Computed values

With revTPSS, we obtain for V3Ge2Sn [Imm2] (remark: doubtful) a density of electronic states g(E) within roughly 0.2 eV on either side of the Fermi level of 0.956 states/eV per atom, a spin polarization near EF of 3.05 % and a largest atomic spin magnetic moment of 1.897 μB.

Calculations on CdI2-type VTe2 with r2SCAN+D3(BJ) yield a density of electronic states g(E) within roughly 0.2 eV on either side of the Fermi level of 0.727 states/eV per atom, an average Fermi velocity of 2.457 10⁵ m/s, a spin polarization near EF of 73.57 % and a largest atomic spin magnetic moment of 1.634 μB.

With BEEF-vdW, we obtain for WZrS2Se2 [P3m1] (+1.6% biaxial strain parallel to (0001)) a density of electronic states g(E) within roughly 0.2 eV on either side of the Fermi level of 0.315 states/eV per atom, a strain energy of 6.495 meV/atom and a mean biaxial stress (tension positive) of 2.780 GPa.

With HSE, we obtain for TaRhIr2 [P4/mmm] a density of electronic states g(E) within roughly 0.2 eV on either side of the Fermi level of 0.241 states/eV per atom and an average Fermi velocity of 8.007 10⁵ m/s.

With r²SCAN, we obtain for TaZnNi [P6_3/mmc] a density of electronic states g(E) within roughly 0.2 eV on either side of the Fermi level of 0.519 states/eV per atom, a Drude plasma energy ħω_p averaged over directions of 4.307 eV, a free-carrier plasma energy in the ab plane of 3.274 eV, a c-axis Drude plasma frequency of 5.849 eV, a mean ρ0 × λ over crystal directions of 12.50 10⁻¹⁶ Ω m² and a bulk resistivity × MFP, basal plane of 18.07 10⁻¹⁶ Ω m².

With r2SCAN+SOC, we obtain for PdNi2AgSn2 [Cmmm] (+1.6% biaxial strain parallel to (100)) a density of electronic states g(E) within roughly 0.2 eV on either side of the Fermi level of 0.495 states/eV per atom, a strain energy of 4.108 meV/atom and a mean biaxial stress (tension positive) of 2.374 GPa.

With DFT-LDA, we obtain for BaBe2As2 [I4/mmm] (on the lattice of BaBe2P2) a density of electronic states g(E) within roughly 0.2 eV on either side of the Fermi level of 0.068 states/eV per atom.

With GGA-PBEsol, we obtain for K6Hg3O [C2/m] a density of electronic states g(E) within roughly 0.2 eV on either side of the Fermi level of 0.525 states/eV per atom.

Calculations on Pd3AuInSn [P3m1] with N12 yield a density of electronic states g(E) within roughly 0.2 eV on either side of the Fermi level of 0.411 states/eV per atom.

With optB88-vdW, we obtain for ordered LaTe0.5S0.5 [R-3m] a density of electronic states g(E) within roughly 0.2 eV on either side of the Fermi level of 0.418 states/eV per atom and an average Fermi velocity of 3.417 10⁵ m/s.

Calculations on Pb7Sn3 [C2/m] (+2% biaxial strain parallel to (001)) with DFT-LDA yield a density of electronic states g(E) within roughly 0.2 eV on either side of the Fermi level of 0.493 states/eV per atom and a mean biaxial stress (tension positive) of 1.540 GPa.

With WC, we obtain for Zr6PdSb [Pm-3] (on the lattice of Ti6PdSb) (remark: doubtful) a density of electronic states g(E) within roughly 0.2 eV on either side of the Fermi level of 0.546 states/eV per atom.

With HSE, we obtain for Mo4Ir3Pt [Fmm2] a density of electronic states g(E) within roughly 0.2 eV on either side of the Fermi level of 0.474 states/eV per atom.

With DFT-LDA, we obtain for Pb2GeSSe5 [P3m1] a density of electronic states g(E) within roughly 0.2 eV on either side of the Fermi level of 0.514 states/eV per atom.

With r²SCAN, we obtain for Sr5In [R32] (remark: doubtful: the average over energy may be far from the value at the Fermi level itself, and can even change the other way) a density of electronic states g(E) within roughly 0.2 eV on either side of the Fermi level of 1.132 states/eV per atom.

With r2SCAN+SOC, we obtain for YPdAg4 [R3m] a density of electronic states g(E) within roughly 0.2 eV on either side of the Fermi level of 0.534 states/eV per atom.

With DFT-LDA, we obtain for tetragonal YSi2 (+3% strain applied along the [100] axis) a density of electronic states g(E) within roughly 0.2 eV on either side of the Fermi level of 0.469 states/eV per atom.

Calculations on Pd3PtSn4 [Pm] with HSE yield a density of electronic states g(E) within roughly 0.2 eV on either side of the Fermi level of 0.222 states/eV per atom.

Calculations on CoGa2 [P4/mmm] (-1% biaxial strain parallel to (110)) with r2SCAN+rVV10 yield a density of electronic states g(E) within roughly 0.2 eV on either side of the Fermi level of 0.500 states/eV per atom, an average Fermi velocity of 5.620 10⁵ m/s, a Drude plasma energy ħω_p averaged over directions of 6.002 eV, a mean ρ0 × λ over crystal directions of 9.265 10⁻¹⁶ Ω m², a strain energy of 2.256 meV/atom and a mean biaxial stress (tension positive) of -2.559 GPa.

Calculations on RhAgCu4 [F-43m] with HISS yield a density of electronic states g(E) within roughly 0.2 eV on either side of the Fermi level of 0.256 states/eV per atom, a G_Hill of 54.58 GPa, a Hill-averaged Young's modulus of 144.8 GPa, a C11 of 195.5 GPa, a C12 of 111.1 GPa and a C44 of 64.81 GPa.

With HSE, we obtain for ordered Ba0.5Ca0.5Mg [P4/mmm] (same cell size and shape as BaSrMg2) a density of electronic states g(E) within roughly 0.2 eV on either side of the Fermi level of 0.948 states/eV per atom and an average Fermi velocity of 3.624 10⁵ m/s.

Calculations on Nb2Ru [I4/mmm] with rMS-RPBEl yield a density of electronic states g(E) within roughly 0.2 eV on either side of the Fermi level of 0.857 states/eV per atom and an average Fermi velocity of 4.127 10⁵ m/s.

Calculations on NbV3CN3 [P3m1] with r2SCAN+D3(BJ)-ATM (remark: doubtful: the average over energy may be far from the value at the Fermi level itself, and can even change the other way) yield a density of electronic states g(E) within roughly 0.2 eV on either side of the Fermi level of 0.411 states/eV per atom.

Calculations on Nb2In [I4/mmm] with PBEsol+SOC yield a density of electronic states g(E) within roughly 0.2 eV on either side of the Fermi level of 0.903 states/eV per atom and an average Fermi velocity of 3.220 10⁵ m/s.